Simulation summary

TaWMo2 (P2/m)
functional: r2SCAN meta-GGA
DOS within ~0.4 eV of E_F: 0.427 states/eV per atom

Ba2MnFeO6 (P4/mmm), F substituting for O (next to 2 Mn), 8.33% F
functional: r2SCAN meta-GGA
DOS within ~0.4 eV of E_F: 0.133 states/eV per atom
spin polarization near E_F: 75.19 %
total spin magnetic moment of the cell: 14.98 μB
highest spin magnetic moment among all atomic sites: 3.320 μB